{"compound": "orthorhombic Pt3SiGe", "space_group": "Cmcm", "method": "r²SCAN", "remark": "doubtful: it includes the strain energy of another functional's geometry", "energy of mixing from Pt3Ge2 and Pt3Si2 in the Cmcm structure [meV/atom]": -15.07}